HSE06 on r2SCAN geometries run on non-crystalline In–Ga–Zn oxide with [In]:[Ga]:[Zn] = 2:3:1, Ga atom (bonded to 4 O; 3.00 Å from the defect) at an O vacancy holding two H (charge 0; as two H on metals; the missing O was bonded to 1 In and 2 Ga; nearest metals Ga at 1.8 Å, In at 2.1 Å, Ga at 2.5 Å, Zn at 3.3 Å and Ga at 3.4 Å) (remark: such values missed their lab check; a learned potential made the glass) finished: quadrupole coupling C_Q of ⁷¹Ga = -23.0 MHz
B2GP-PLYP-D3(BJ)//ωB97X-D3(BJ) run on gas-phase dissociative ionization e⁻ + TaCl5(thf) → TaCl5⁺ + THF + 2 e⁻, thf: tetrahydrofuran (remark: not checked against measurements) finished: thermochemical threshold energy at 0 K = 11.48 eV
HSE run on Si-I, substitutional copper atom, total spin moment of 1 μB in the 0 charge state and 0 μB in the -1 charge state (remark: the spin is unsure) finished: transition level above valence band (0/-1) = 0.46 eV, transition level below conduction band (0/-1) = 0.68 eV [measured: Si (Fd-3m): defect level above the valence band 0.53 eV (for Cu, acceptor, defect configuration uncertain, Hall effect or DLTS), defect level above the valence band 0.24 eV (for Cu, acceptor)]
optB88-vdW//PBE0-D3(BJ) run on gas-phase reaction Al(C2H5)2Br → Al(C2H5) + CH3CH2Br (remark: not checked against measurements) finished: reaction enthalpy at 298 K = 299.8 kJ/mol
rev-vdW-DF2 run on SiBr* + * → Br* + Si* on Si-terminated tetragonal WSi₂(112), with * a surface site (remark: this method missed its lab check) finished: activation barrier from the adsorbed reactant = 0.18 eV
r2SCAN ΔSCF on HSE06 geometries run on amorphous Hf₀.₅Zr₀.₅O₂/amorphous SiO₂ heterostructure, O atom (bonded to 2 Si at 1.63 Å with an angle of 130°; 0.1 Å into the amorphous Hf0.5Zr0.5O2 from the interface) in a stack (remark: atoms' shifts narrowly missed their lab check; one small model of the interface) finished: core-level O 1s binding-energy shift (relative to the mean line inside the amorphous Hf0.5Zr0.5O2) = 1.65 eV
r2SCAN+rVV10 run on a free-standing (001) film of 6 cation layers cut from monoclinic (P21/c) ZrO2, with 2 × (O added as a peroxide) on each face per 27 Å² cell (remark: not checked against measurements; the k-mesh can miss a band edge) finished: electron affinity (from the bulk band edge, mean of both faces) = 4.67 eV
r2SCAN+SOC + Boltzmann transport with a constant relaxation time run on rocksalt YAs, crystal structure from r2SCAN (remark: the same calculation in r2SCAN missed its lab check on Hall coefficients for a constant mean free path; the mean Hall coefficient's sign depends on the scattering that is assumed) finished: ordinary weak-field Hall coefficient at 295 K (negative if electron-like) = -30.0 ×10⁻¹⁰ m³/C